Calculated properties

compound; space group; system; functional; remark; substitutional energy [eV]
Pb4SnSSe4; R3m; P substituting for S, 1 in 4; LDA; doubtful; 1.39